Formula, Case, Theory, Remark, Result
(V_N + H) near the interface of polar-oriented GaN with overlying SiO2, "1.3 Å into the GaN from interface 1, the Ga face, (0001), of GaN against SiO2", HISS, one site in one model; one charge is only metastable; the passivant doesn't stay bonded at the defect; includes a wider rearrangement of the stack; its depth differs with its charge; the same calculation in HSE06 missed its lab check, thermodynamic charge-state transition energy (0/-1) from the valence band top of GaN 4.96 eV; thermodynamic charge-state transition energy (0/-2) from the valence band top of GaN 4.32 eV
amorphous SiO2 with a surface OH density of 4.1 nm⁻², "band of the bend of OH bonded to Si (mixed with the Si-O stretch of OH bonded to Si; the lower in wavenumber of 2 such; one mode per cell) at the reacting site before the step O-H* + O-Hf(C5H5)(NMe2)2* → (O)2Hf(C5H5)(NMe2)* + HNMe2 (earlier: HfCp(NMe2)3 binds at O-H and loses NMe2 as HNMe2), 1.5 nm² cell", r²SCAN+rVV10, "not checked against measurements; one small patch, and a learned potential made the glass", "integrated IR absorption intensity per cell, polarised along the surface normal 3.6 km/mol"